Calculated properties

formula  symmetry  case  functional  remark  result
V2N  P-31m  solute Na atoms, Δμi ≤ 0 and vacancy E_f ≥ 0 as the only bounds on the rich limits, no limits from other compounds  RPBE on r2SCAN geometries  the same calculation in r2SCAN missed its lab check  equilibrium Ea for V-vacancy-assisted diffusion from the ground-state site, V-rich 4.74 eV; activation energy for V-vacancy-mediated diffusion at equilibrium under N-rich conditions, referenced to the most stable site 3.47 eV
VN  P-6m2  solute Zn atoms, Δμi ≤ 0 and vacancy E_f ≥ 0 as the only bounds on the rich limits, no limits from other compounds  RPBE on r2SCAN geometries  the same calculation in r2SCAN missed its lab check; a structure wasn't relaxed in its final electronic state; this route is in doubt  equilibrium Ea for V-vacancy-assisted diffusion from the ground-state site, V-rich 6.03 eV; activation energy for N-vacancy-mediated diffusion at equilibrium under V-rich conditions, referenced to the most stable site 5.22 eV; activation energy for V-vacancy-mediated diffusion at equilibrium under N-rich conditions, referenced to the most stable site 4.08 eV; equilibrium Ea for N-vacancy-assisted diffusion from the ground-state site, N-rich 11.06 eV